crystal & system & functional & remark & result \\
\hline
Ti substituting for Mo at the (112)[1-10] symmetric tilt grain boundary in C11b MoSi2 & 1.22 solute atoms per nm² & r2SCAN + Landauer transport & this method missed its lab check on pure metals' clean boundaries; may not be converged; sensitive to the cell, as the crystal has few channels & additional specific resistance due to the solute 18.2 fΩ m²; areal resistance 33.0 fΩ m²; mean electron reflection probability 81.1 %; G/A (Landauer) 0.02457 ×10¹⁵ S/m² \\
F at the Σ3 (112)[1$\bar{1}$0] twin (coherent, symmetric tilt) in bcc Mo & interstitial solute, areal density 1.37 nm⁻² & r2SCAN + Landauer transport & this method missed its lab check on pure metals' clean boundaries; may not be converged & additional specific resistance due to the solute 0.138 fΩ m²; areal resistance 0.791 fΩ m²; mean electron reflection probability 48.7 %; G/A (Landauer) 0.6155 ×10¹⁵ S/m² \\
manganese impurity at a Σ13 (510)/[001] symmetric tilt grain boundary in face-centered cubic copper & solute in place of Cu, solute density per area 1.02 nm⁻² & LDA + Landauer transport & the same calculation in r2SCAN missed its lab check on pure metals' clean boundaries; the functionals differ widely on the added resistance; what a magnetic solute adds depends strongly on the functional; may not be converged & additional specific resistance due to the solute 0.035 fΩ m²; areal resistance 0.143 fΩ m²; mean electron reflection probability 14.0 %; G/A (Landauer) 0.9750 ×10¹⁵ S/m² \\
S-decorated Σ11 (113)[1$\bar{1}$0] STGB of FCC Rh & interstitial solute, areal density 2.78 nm⁻² & LAK + Landauer transport & the same calculation in r2SCAN missed its lab check on pure metals' clean boundaries; may not be converged & additional specific resistance due to the solute 0.126 fΩ m²; areal resistance 0.312 fΩ m²; mean electron reflection probability 42.6 %; G/A (Landauer) 1.368 ×10¹⁵ S/m² \\
substitutional Cl on Cu sites at the θ-CuAl$_{2}$ (101)[010] symmetric tilt boundary & 1.08 at/nm² of solute & LAK + Landauer transport & the same calculation in r2SCAN missed its lab check on pure metals' clean boundaries; a lower structure of the clean boundary exists & additional specific resistance due to the solute 0.217 fΩ m²; areal resistance 0.895 fΩ m²; mean electron reflection probability 46.1 %; G/A (Landauer) 0.5156 ×10¹⁵ S/m² \\
Al at the Σ3 (112) symmetric tilt boundary with a [1$\bar{1}$0] tilt axis in fcc iridium & solute in place of Ir, solute density per area 5.52 nm⁻² & r2SCAN + Landauer transport & this method missed its lab check on pure metals' clean boundaries; may not be converged & additional specific resistance due to the solute 0.197 fΩ m²; areal resistance 0.771 fΩ m²; mean electron reflection probability 60.6 %; G/A (Landauer) 0.7862 ×10¹⁵ S/m² \\
Cl-decorated (11$\bar{2}$1)[1$\bar{1}$00] symmetric tilt grain boundary in hcp Ru & solute in place of Ru, solute density per area 4.77 nm⁻² & PBEsol + Landauer transport & the same calculation in r2SCAN missed its lab check on pure metals' clean boundaries; the solute changed the boundary's structure & additional specific resistance due to the solute 0.238 fΩ m²; areal resistance 0.636 fΩ m²; mean electron reflection probability 49.9 %; G/A (Landauer) 0.7841 ×10¹⁵ S/m² \\
substitutional Ni on the Al site at the 52.2° Σ75 (3 $\bar{4}$ 0)/(2 $\bar{1}$1 10) asymmetric grain boundary in CsCl-type NiAl & lowest-energy of the configurations sampled, 6.5 antisite atoms nm⁻² & PBEsol + Landauer transport & the same calculation in r2SCAN missed its lab check on pure metals' clean boundaries; includes any change in the boundary's own structure; a lower structure may exist; may depend on the cell's size; may not be converged & additional specific resistance due to the solute 0.155 fΩ m² \\
substitutional Si on Al sites at the Σ3 (111)[1$\bar{1}$0] STGB in CsCl-structured RuAl & 3.24 at/nm² of solute & LAK + Landauer transport & the same calculation in r2SCAN missed its lab check on pure metals' clean boundaries; the solute hardly binds there; the solute's site lies off the boundary plane; may not be converged & additional specific resistance due to the solute -0.12 fΩ m²; areal resistance 1.41 fΩ m²; mean electron reflection probability 66.2 %; G/A (Landauer) 0.4693 ×10¹⁵ S/m² \\
S substituting for Al at the Σ11 (113)[1-10] symmetric tilt grain boundary in L12 Al3Sc & 1.81 at/nm² of solute & r2SCAN + Landauer transport & this method missed its lab check on pure metals' clean boundaries; may not be converged & additional specific resistance due to the solute 0.050 fΩ m²; areal resistance 1.79 fΩ m²; mean electron reflection probability 50.6 %; G/A (Landauer) 0.2826 ×10¹⁵ S/m² \\
Cl substituting for Co at the Σ3 (112)[1-10] symmetric tilt grain boundary in fluorite CoSi2 & 2.89 at/nm² of solute & LAK + Landauer transport & the same calculation in r2SCAN missed its lab check on pure metals' clean boundaries; the solute changed the boundary's structure; may not be converged & additional specific resistance due to the solute 0.73 fΩ m²; areal resistance 2.53 fΩ m²; mean electron reflection probability 67.1 %; G/A (Landauer) 0.2650 ×10¹⁵ S/m² \\
substitutional Si on Ti sites at the (113) twin boundary in C54 TiSi$_{2}$ & 2.79 solute atoms per nm², with a the shortest axis and c the longest & r2SCAN + Landauer transport & this method missed its lab check on pure metals' clean boundaries; may not be converged & additional specific resistance due to the solute 0.61 fΩ m²; areal resistance 2.28 fΩ m²; mean electron reflection probability 57.8 %; G/A (Landauer) 0.2533 ×10¹⁵ S/m² \\